Simulation summary

Within ωB97M-V//ωB97X-D3(BJ), the gas-phase dissociative ionization e⁻ + Ti(OiPr)2 → Ti(OiPr)⁺ + OiPr + 2 e⁻ (remark: not checked against measurements) is found to have a 0 K thermochemical threshold energy of 10.88 eV.
The reaction C3H9OSi* + H* → C3H10OSi at a full inhibitor layer of (dimethylamino)trimethylsilane (bound by SiMe3(NMe2) + H* → SiC3H9* + C2H7N; 2.5 per nm²) on hydroxylated α-cristobalite SiO2(101) (4.9 single silanols/nm²) (1.63 nm² surface unit cell) was studied in r2SCAN+rVV10, where its d(O–Si) of the new bond in the product equals 1.76 Å.
Within RPA@PBEsol//r2SCAN+rVV10, GaMe3 adsorbed on Si(100)-(2×1), with one Cl on each dimer atom (associative (non-dissociative) adsorption at 0.85 nm⁻²) (remark: not checked against measurements; at best metastable, as a reacted form is lower in r2SCAN+rVV10) is found to have an adsorption energy (negative if bound) of -0.28 eV.
P21/c monoclinic HfO2 with 6.25% Gd and 3.12% Ti cation-site substitution and 1.56% compensating O-site vacancies (fully relaxed, single Hf29Gd2TiO63 SQS) was studied in r2SCAN+rVV10, where its theoretical density equals 9.813 g cm⁻³ and its effective polar vibrational mode frequency equals 339 cm⁻¹.
the transition state in the aqueous oxidation of the Ge-H bond of Ge(SiH3)3-H (a cluster model of SiGe) by peracetic acid (3 further explicit waters, etchant at 1 mol/L, one-step oxidation; at this point: Ge-O forms, H-O forms, Ge-H breaks and O-O breaks) was studied in ωB97M-V/SMD//B3LYP-D4 (remark: probably too high, as this functional overestimates saddles with a long O-O bond), where its WBI(Ge–H_leaving) equals 0.68, its q_IAO(central Ge) equals -0.09 e, its charge of the departing H atom in the intrinsic atomic orbital basis equals 0.04 e and its Wiberg index of the developing Ge···O bond equals 0.11.
Within LAK on r2SCAN geometries, SnO2 (P42/mnm) with a substitutional lead concentration of 1.1×10²¹ cm⁻³ (4.17% of the tin positions) (periodically repeated neutral dopants, lattice constants fixed at the undoped r2SCAN values, no SOC) (remark: the same calculation in HSE06 missed its lab check) is found to have a calculated Eg(doped) − Eg(undoped), taken between host-like band edges of -0.139 eV.
the reaction in water in which peracetic acid oxidizes the Si–Si bond of Si(OH)F2–SiH3 (a molecular model of silicon) (microsolvated by 3 additional H2O, c(etchant) = 1 mol/L, oxidation in multiple steps) was studied in LC-ωPBE-D3(BJ)/SMD//B3LYP-D4 (remark: this method missed its lab check), where its free energy of the pre-reaction complex with respect to the isolated reactants at 25 °C equals 18.7 kJ/mol, its ΔG‡(TS1) vs. separated reactants (Si–O formation + H transfer, 25 °C) equals 48.5 kJ/mol, its Gibbs free energy of the intermediate (adduct) relative to the separated reactants at 25 °C equals 43.8 kJ/mol, its Gibbs energy at 25 °C of the 2nd TS (forming bond Si–O, breaking bonds Si–Si and O–O) minus that of the separated reactants equals 72.6 kJ/mol and its Gibbs free energy of the product complex relative to the separated reactants at 25 °C equals -519.6 kJ/mol.
Within DLPNO-CCSD(T)/CBS//B3LYP-D4 plus ωB97M-V/SMD solvation, acid hydrolysis of the B–O bond in the B2O3 cluster model B(OH)2-OB(OH)2 by aqueous H3O⁺ (3 added explicit waters, c(etchant) = 1 mol/L, along the associative path) (remark: this method missed its lab check; probably too high, as the hydronium must stay beside the bond) is found to have a Gibbs free energy of the product complex relative to the separated reactants at 25 °C of 30.6 kJ/mol.
Within PBEsol, randomly distributed O interstitials in cubic RhAl (#221) (11.8 defects per 100 lattice sites) (remark: not fully relaxed) is found to have an RMS atomic displacement from lattice sites of 0.24 Å, a largest principal strain against the perfect crystal at equal volume (in any cell, uncertain by up to 2 points) of 1.5 %, an average number of Al neighbors per interstitial atom of 2.1 and an average number of Rh neighbors per interstitial atom of 2.
Within HSE06 on r2SCAN+rVV10 geometries, a free-standing (110) slab of monoclinic (P21/c) HfO2 with 8 cation layers (surface substitution 3 O → 2 N, coverage 1 per 38 Å² on each side) (remark: not checked against measurements; the k-mesh can miss a band edge) is found to have an electron affinity E_vac − EC (bulk EC, avg. of both faces) of 1.23 eV.
Within r2SCAN+rVV10, La-substituted polar orthorhombic Hf0.5Zr0.5O2 with La on 6.25% of cation sites and 1.56% of the O sites vacant to compensate it (biaxially strained (+3%) (001) film, single Hf15Zr15La2O63 SQS, coherent polarization reversal, O-crossing path through Pbcm (cation planes traversed)) (remark: this method missed its lab check; real films switch at far lower fields) is found to have an intrinsic Ec from the steepest slope of the path (forward) of 15.5 MV/cm and an Ec (intrinsic, max. path slope, backward) of 14.9 MV/cm.
Within rev-vdW-DF2//r2SCAN+rVV10, the reaction Cd* + 2 F* + HCl(g) → Cd vacancy + CdFCl(g) + HF(g) at a top Cd atom (originally bonded to 7 F) on CdF2(111) facet (surface unit cell of 1.50 nm²) (remark: r2SCAN+rVV10 missed its lab check on which materials etch) is found to have an overall reaction energy, normalised to the number of atoms removed of 2.99 eV.
Within r2SCAN with semicore states, an O atom (bonded to 4 In at 2.10 to 2.30 Å) in amorphous 3:1:2 indium-gallium-zinc oxide (non-defective cell, melt-quench realization 2) (remark: such values missed their lab check; a learned potential made the glass) is found to have a ¹⁷O NMR quadrupolar coupling parameter C_Q of 1.54 MHz.
Within ωB97M-V//ωB97X-D3(BJ), the gas-phase electron-impact dissociative ionization Y(SH) + e⁻ → SH⁺ + Y + 2e⁻ (remark: not checked against measurements; an atom's spin-orbit lowering may be too small) is found to have a 0 K thermochemical threshold energy of 14.23 eV.
Within LDA, polar orthorhombic (Pca21) Hf0.5Zr0.5O2 ((001) film at +2% biaxial strain, one quasi-random Hf16Zr16O64 cell, uniform polarization reversal with oxygen crossing the cation planes, through Pbcm) (remark: not checked against measurements) is found to have a ΔEsw (switching barrier) of 142.1 meV per formula unit and a half the switched polarization along c of 68.1 μC/cm².
the transition state in the aqueous cleavage of the Zn-O bond of Zn(OH)(H2O)2-OSn(OH)3 (a cluster model of an oxide of In, Ga, Zn or Sn, such as IGZO or ITO) by OH⁻ (3 further explicit waters, etchant at 1 mol/L, hydrolysis; at this point: Zn-O breaks) was studied in B3LYP-D4/C-PCM, where its length of the Zn–O bond to the leaving group equals 2.622 Å and its absolute value of the imaginary frequency equals 66 cm⁻¹.